{"compound": "B6RhSc2", "space_group": "#55", "method": "r²SCAN", "per-atom electron population of the occupied Sc(3d) states": 1.8, "occupied Sc 3d band centre relative to EF [eV]": -3.48, "per-atom electron population of the occupied Rh(4d) states": 7.9, "occupied Rh 4d band centre relative to EF [eV]": -4.41, "per-atom electron population of the occupied B(2p) states": 2.6, "occupied B 2p band centre relative to EF [eV]": -4.95}
{"compound": "H4Na2Pd", "space_group": "#139", "method": "r²SCAN", "per-atom electron population of the occupied Pd(4d) states": 9.3, "occupied Pd 4d band center relative to the valence band maximum [eV]": -1.51, "per-atom electron population of the occupied H(1s) states": 1.3, "occupied H 1s band center relative to the valence band maximum [eV]": -2.19}
{"compound": "Cl2Cu2O6PbTe2", "space_group": "#4", "method": "r2SCAN+U", "per-atom electron population of the occupied Pb(6s) states": 1.9, "occupied Pb 6s band center relative to the valence band maximum [eV]": -5.57, "per-atom electron population of the occupied Pb(6p) states": 0.9, "occupied Pb 6p band center relative to the valence band maximum [eV]": -3.00, "per-atom electron population of the occupied Cu(3d) states": 9.2, "occupied Cu 3d band center relative to the valence band maximum [eV]": -3.48}
{"compound": "NpO6PaV", "space_group": "#163", "method": "r2SCAN+U", "per-atom electron population of the occupied Np(5f) states": 3.7, "occupied Np 5f band center relative to the valence band maximum [eV]": -1.67, "per-atom electron population of the occupied V(3d) states": 3.1, "occupied V 3d band center relative to the valence band maximum [eV]": -2.46, "per-atom electron population of the occupied O(2p) states": 4.7, "occupied O 2p band center relative to the valence band maximum [eV]": -3.86}
{"compound": "Ga2HfNi", "space_group": "#107", "method": "r²SCAN", "per-atom electron population of the occupied Ga(4p) states": 2.3, "occupied Ga 4p band centre relative to EF [eV]": -4.05}
{"compound": "La2Ni3InGe4", "space_group": "P-4m2", "method": "r²SCAN", "per-atom electron population of the occupied In(5s) states": 0.9, "occupied In 5s band centre relative to EF [eV]": -6.94, "per-atom electron population of the occupied In(5p) states": 2.0, "occupied In 5p band centre relative to EF [eV]": -4.27, "per-atom electron population of the occupied Ge(4s) states": 1.4, "occupied Ge 4s band centre relative to EF [eV]": -8.85}
{"compound": "MgNi6Zr5", "space_group": "#71", "method": "r²SCAN", "per-atom electron population of the occupied Zr(4d) states": 3.2, "occupied Zr 4d band centre relative to EF [eV]": -2.55, "per-atom electron population of the occupied Ni(3d) states": 8.8, "occupied Ni 3d band centre relative to EF [eV]": -2.23}
{"compound": "AlCr2O6V", "space_group": "#146", "method": "r2SCAN+U", "per-atom electron population of the occupied O(2p) states": 5.1, "occupied O 2p band center relative to the valence band maximum [eV]": -4.45}
{"compound": "C7H7CoNO6", "space_group": "C2/c", "method": "r2SCAN+rVV10", "per-atom electron population of the occupied C(2p) states": 2.3, "occupied C 2p band center relative to the valence band maximum [eV]": -6.30, "per-atom electron population of the occupied O(2p) states": 4.8, "occupied O 2p band center relative to the valence band maximum [eV]": -4.87}
{"compound": "BeF6KLu", "space_group": "#11", "method": "r²SCAN", "per-atom electron population of the occupied K(3p) states": 6.0, "occupied K 3p band center relative to the valence band maximum [eV]": -9.72, "per-atom electron population of the occupied Lu(5d) states": 1.0, "occupied Lu 5d band center relative to the valence band maximum [eV]": -2.82, "per-atom electron population of the occupied Lu(4f) states": 14, "occupied Lu 4f band center relative to the valence band maximum [eV]": -0.25}
{"compound": "DyIS", "space_group": "#59", "method": "r2SCAN+rVV10", "per-atom electron population of the occupied Dy(5d) states": 1.8, "per-atom electron population of the occupied S(3p) states": 4.7, "occupied S 3p band center relative to the valence band maximum [eV]": -1.93, "per-atom electron population of the occupied I(5p) states": 5.3, "occupied I 5p band center relative to the valence band maximum [eV]": -1.20}
{"compound": "Al6Co5Cu", "space_group": "#65", "method": "r²SCAN", "per-atom electron population of the occupied Co(3d) states": 8.1, "occupied Co 3d band centre relative to EF [eV]": -2.15, "per-atom electron population of the occupied Cu(3d) states": 9.7, "occupied Cu 3d band centre relative to EF [eV]": -4.40, "per-atom electron population of the occupied Al(3p) states": 2.4, "occupied Al 3p band centre relative to EF [eV]": -4.50}
{"compound": "AtSeTa", "space_group": "#216", "method": "r2SCAN+rVV10", "per-atom electron population of the occupied Ta(5d) states": 4.0, "occupied Ta 5d band centre relative to EF [eV]": -3.01, "per-atom electron population of the occupied Se(4p) states": 4.3, "occupied Se 4p band centre relative to EF [eV]": -4.08, "per-atom electron population of the occupied At(6p) states": 5.1, "occupied At 6p band centre relative to EF [eV]": -3.72}
{"compound": "Ag8SeTe3", "space_group": "#1", "method": "r²SCAN", "per-atom electron population of the occupied Se(4p) states": 4.8, "occupied Se 4p band center relative to the valence band maximum [eV]": -3.29}
{"compound": "B2Na2O10TeYb2", "space_group": "#14", "method": "r²SCAN", "per-atom electron population of the occupied Yb(5d) states": 1.2, "occupied Yb 5d band center relative to the valence band maximum [eV]": -3.20, "per-atom electron population of the occupied Yb(4f) states": 13, "occupied Yb 4f band center relative to the valence band maximum [eV]": -1.20, "per-atom electron population of the occupied B(2p) states": 1.0, "occupied B 2p band center relative to the valence band maximum [eV]": -4.46}
{"compound": "ZnGa6Al", "space_group": "Amm2", "method": "r²SCAN", "per-atom electron population of the occupied Zn(3d) states": 9.9, "occupied Zn 3d band centre relative to EF [eV]": -7.84, "per-atom electron population of the occupied Ga(4s) states": 1.2, "occupied Ga 4s band centre relative to EF [eV]": -5.82, "per-atom electron population of the occupied Ga(4p) states": 2.0, "occupied Ga 4p band centre relative to EF [eV]": -4.24}